Al2As3B (P3m1, No. 156), uniaxial [0001] strain of -1%; PET-OMAD-S (machine-learned potential); V/N 19.7 Å^3/atom